Simulation summary

## sodalite-type tetracalcium trialuminate, F-on-O substitution (4-fold site), substituted fraction x = 1/26
PBE results
calculated widest gap near the Fermi level: 3.470 eV
calculated gap between filled and empty levels: 0.000 eV